First-principles data

r2SCAN meta-GGA predicts that Sc4IrAg (F-43m) has a 3d orbital population per Sc atom (occupied states) of 1.8, a centre of gravity of the occupied Sc 3d states with respect to the Fermi energy of -1.53 eV, a 5d orbital population per Ir atom (occupied states) of 8.2, a centre of gravity of the occupied Ir 5d states with respect to the Fermi energy of -2.98 eV, a 4d orbital population per Ag atom (occupied states) of 9.7 and a centre of gravity of the occupied Ag 4d states with respect to the Fermi energy of -5.21 eV.
r2SCAN meta-GGA gives alpha-Sr<sub>2</sub>GeN<sub>2</sub> an ε<sub>1</sub> at 633 nm of 7.1 and a dielectric loss factor ε″ at 633 nm wavelength of 2.1.
r2SCAN+rVV10 predicts that C<sub>26</sub>H<sub>16</sub>N<sub>2</sub>S<sub>2</sub> (P-1) has a m<sub>h</sub>* along [011] of 0.52 m_e and a hole eff. mass (13° from [01−1]) of 28 m_e.
r2SCAN meta-GGA gives Au<sub>8</sub>In<sub>3</sub>Ge<sub>2</sub> (C2/m) an electric field gradient (EFG) V<sub>zz</sub> at germanium nuclei of 13.0 ×10²¹ V/m², an EFG asymmetry parameter η at the Ge site of 0.23, an absolute value of the nuclear quadrupole coupling constant of germanium of 61.7 MHz and a highest zero-field quadrupole resonance frequency of the Ge nuclei of 10.2 MHz.
r2SCAN meta-GGA predicts that La<sub>3</sub>Mg<sub>3</sub>Co<sub>2</sub> (C2/m) has a resistivity–mean free path product along the worst axis of 46.1 ×10⁻¹⁶ Ω m².
r2SCAN with spin–orbit coupling predicts that C<sub>13</sub>H<sub>16</sub>FNO (P2<sub>1</sub>) has a r2SCAN band gap with spin-orbit coupling of 3.88 eV.
r2SCAN meta-GGA predicts that PtAg<sub>2</sub>Ga<sub>8</sub> (C2/m) has an avg. Bader charge (Pt) of -1.32 e, an avg. Bader charge (Ag) of -0.28 e and an avg. Bader charge (Ga) of 0.23 e.
r2SCAN meta-GGA predicts that Ca4AuBi (P21/m) has a λ<sub>dip</sub> (reflectance) of 540 nm and a reflectance at the dip minimum of 39 %.